BaPbBiAsF4 in P3m1 / HSE06 with spin-orbit coupling / Rashba contribution to the spin texture at the valence band edge (HSE06) 100 %
tetragonal vanadia (V₂O₅) in P4/n / r²SCAN+U+rVV10 / bulk modulus B_0 40 GPa [expt.: V2O5 (Pmmn): bulk modulus 50 GPa]
trigonal Rb₃MgTiBr₉ in P3m1 / r²SCAN / mean atomic volume 33 Å^3/atom
tetragonal NaCu₂VO₄ in I4̄2m, temperature: 600, bands: hse06, carriers: holes, doping: 19 / strained cells' stresses (r²SCAN+U) / longitudinal modulus M passed to AMSET 122 GPa